Simulation summary

When Mg2Ag3PdAl4 [P1] is calculated with MACE-MPA-0 (machine-learned potential) (remark: doubtful), the transverse acoustic velocity v_T in polycrystalline form is 2.150 km/s and the Debye temperature Θ_D from the average sound velocity is 276.9 K.
When Hf2Zr6ON [Fm-3m] is calculated with DFT (r2SCAN), the transverse acoustic velocity v_T in polycrystalline form is 3.022 km/s and the Debye temperature Θ_D from the average sound velocity is 376.8 K.
We ran SevenNet-0 (machine-learned potential) on Ba6MgPbO2 [Fm-3m] and found that its transverse acoustic velocity v_T in polycrystalline form is 1.626 km/s and its Debye temperature Θ_D from the average sound velocity is 166.1 K.
We ran SevenNet-l3i5 (machine-learned potential) on Sb4As2SeS2 [C2/m] (remark: doubtful: it relaxed to a cell whose proportions differ from the given one's by over 8%) and found that its transverse acoustic velocity v_T in polycrystalline form is 1.436 km/s and its Debye temperature Θ_D from the average sound velocity is 153.8 K.
We ran EAM (force field) on NiPd7Cu2 [Amm2] and found that its transverse acoustic velocity v_T in polycrystalline form is 2.095 km/s and its Debye temperature Θ_D from the average sound velocity is 292.2 K.
When ordered W0.25Mo0.75P1.5Sb0.25As0.25 [Cm] is calculated with PET-OMAD-S (machine-learned potential), the transverse acoustic velocity v_T in polycrystalline form is 3.602 km/s and the Debye temperature Θ_D from the average sound velocity is 478.0 K.
When FePt4Pd [P4/mmm] is calculated with DFT-PBEsol, the transverse acoustic velocity v_T in polycrystalline form is 2.112 km/s and the Debye temperature Θ_D from the average sound velocity is 290.8 K.
We ran MACE-MPA-0 (machine-learned potential) on Pd2PtNi5 [Cmmm] and found that its transverse acoustic velocity v_T in polycrystalline form is 2.638 km/s and its Debye temperature Θ_D from the average sound velocity is 376.4 K.
We ran EAM (force field) on Fe4Pd3Pt2 [Imm2] and found that its transverse acoustic velocity v_T in polycrystalline form is 2.156 km/s and its Debye temperature Θ_D from the average sound velocity is 306.0 K.
We ran DFT (r2SCAN) on ordered Al0.5Ga1.5S3 [Cm] and found that its transverse acoustic velocity v_T in polycrystalline form is 2.728 km/s and its Debye temperature Θ_D from the average sound velocity is 310.9 K.
When ordered CoSbTe0.75S0.25 [P1] is calculated with MACE-MPA-0 (machine-learned potential), the transverse acoustic velocity v_T in polycrystalline form is 2.711 km/s and the Debye temperature Θ_D from the average sound velocity is 329.7 K.
We ran MACE-MPA-0 (machine-learned potential) on ordered Hf0.25Ti1.75TaFe [C2/m] and found that its transverse acoustic velocity v_T in polycrystalline form is 2.249 km/s and its Debye temperature Θ_D from the average sound velocity is 300.1 K.
When Lu2NbVO8 [I-4m2] is calculated with MACE-MPA-0 (machine-learned potential), the transverse acoustic velocity v_T in polycrystalline form is 2.522 km/s and the Debye temperature Θ_D from the average sound velocity is 353.4 K.
We ran SevenNet-0 (machine-learned potential) on TiNb5Co16Al2 [Fmmm] and found that its transverse acoustic velocity v_T in polycrystalline form is 2.537 km/s and its Debye temperature Θ_D from the average sound velocity is 368.1 K.
We ran DFT (r2SCAN) on ordered In0.8Ga0.2P0.8Sb0.2 [Imm2] and found that its transverse acoustic velocity v_T in polycrystalline form is 2.595 km/s and its Debye temperature Θ_D from the average sound velocity is 289.6 K.
We ran PET-OMat-S (machine-learned potential) on K2CdGeSe2S2 [C2] and found that its transverse acoustic velocity v_T in polycrystalline form is 1.697 km/s and its Debye temperature Θ_D from the average sound velocity is 186.5 K.
When TiGa2F8 [C2/m] is calculated with DFT-PBEsol, the transverse acoustic velocity v_T in polycrystalline form is 2.436 km/s and the Debye temperature Θ_D from the average sound velocity is 340.8 K.
We ran SevenNet-0 (machine-learned potential) on Rb2KV3Cl18 [Imm2] and found that its transverse acoustic velocity v_T in polycrystalline form is 1.051 km/s and its Debye temperature Θ_D from the average sound velocity is 111.6 K.
We ran DFT (r2SCAN) on FePd2Ni5 [I4/mmm] and found that its transverse acoustic velocity v_T in polycrystalline form is 3.004 km/s and its Debye temperature Θ_D from the average sound velocity is 438.4 K.
We ran PET-OMAD-S (machine-learned potential) on Zr2ScPt3Zn3 [Amm2] and found that its transverse acoustic velocity v_T in polycrystalline form is 2.097 km/s and its Debye temperature Θ_D from the average sound velocity is 273.3 K.
We ran PET-OMAD-S (machine-learned potential) on Ba2SrAu3In9 [Fmm2] and found that its transverse acoustic velocity v_T in polycrystalline form is 1.589 km/s and its Debye temperature Θ_D from the average sound velocity is 177.4 K.
We ran PET-OMat-S (machine-learned potential) on Ba2NiPd3P8 [P-4m2] and found that its transverse acoustic velocity v_T in polycrystalline form is 2.516 km/s and its Debye temperature Θ_D from the average sound velocity is 311.6 K.
We ran rigid-ion Morse (force field) on Ba5SrZrO8 [Immm] and found that its transverse acoustic velocity v_T in polycrystalline form is 2.464 km/s and its Debye temperature Θ_D from the average sound velocity is 298.1 K.
We ran DFT (r2SCAN) on ordered Sc3Hf0.5Zr0.5O6 [Pm] and found that its transverse acoustic velocity v_T in polycrystalline form is 4.154 km/s and its Debye temperature Θ_D from the average sound velocity is 620.4 K.